Computed values

- the reaction WOF4(g) + 3 H2(g) → W(s) + H2O(g) + 4 HF(g): r2SCAN+rVV10//rev-vdW-DF2 (remark: this method missed its lab check, putting depositions too far uphill) reaction energy without zero-point or thermal corrections 2.08 eV, reaction free energy at 200 °C with each gas at 1 bar 1.66 eV, reaction free energy at 300 °C with each gas at 1 bar 1.49 eV, reaction free energy at 400 °C with each gas at 1 bar 1.32 eV
- reaction Rh(acac)(cod)(g) → Rh(s) + Hacac(g) + 4 C2H2(g) + 3/2 H2(g), Hacac: acetylacetone (enol), acac: acetylacetonate, cod: 1,5-cyclooctadiene: rev-vdW-DF2 (remark: this method missed its lab check, putting depositions too far uphill) reaction energy without zero-point or thermal corrections 9.77 eV, reaction free energy at 200 °C with each gas at 1 bar 4.61 eV, reaction free energy at 300 °C with each gas at 1 bar 3.70 eV, reaction free energy at 400 °C with each gas at 1 bar 2.78 eV
- reaction MoO2Br2(g) + 5 SiH2I2(g) → MoSi2(s) + SiBr2(g) + 2 SiO(g) + 5/2 H2(g) + 5 HI(g) + 5 I(g): rev-vdW-DF2 (remark: this method missed its lab check, putting depositions too far uphill) reaction energy without zero-point or thermal corrections 13.52 eV, reaction free energy at 200 °C with each gas at 1 bar 8.01 eV, reaction free energy at 300 °C with each gas at 1 bar 6.93 eV, reaction free energy at 400 °C with each gas at 1 bar 5.86 eV
- reaction Ru(CH2CHCHCH2)(PhEt)(g) + 2 CH3OH(g) → Ru(s) + 6 C2H4(g) + 2 CO(g), PhEt: ethylbenzene: optB88-vdW//rev-vdW-DF2 (remark: this method missed its lab check, putting depositions too far uphill) reaction energy without zero-point or thermal corrections 3.83 eV, reaction free energy at 200 °C with each gas at 1 bar -0.60 eV, reaction free energy at 300 °C with each gas at 1 bar -1.42 eV, reaction free energy at 400 °C with each gas at 1 bar -2.22 eV